DFT results

formula & symmetry & theory & result \\
\hline
Y3Ga4Ge2 & C2/m & r²SCAN & worst-axis resistivity scaling figure of merit ρ0 × λ 25.5 ×10⁻¹⁶ Ω m² \\
MgZr5In6 & C2/m, #12 & r²SCAN & average Bader volume of Mg 7.0 Å3; average Bader volume of Zr 18.8 Å3; average Bader volume of In 26.8 Å3 \\
Hf2Mn3Ni & R-3m, #166 & r²SCAN & L* value 81; CIE a* -1; CIE 1976 b* coordinate 5; chroma C* 5 \\
Ba2MgFeO6 & Fm-3m, #225 & r²SCAN & mean atomic spin moment of iron including its induced spin density 3.99 Bohr magnetons \\